We ran LDA on Ta8Hg in I4/mmm and found that its V/N is 17.5 Å^3/atom.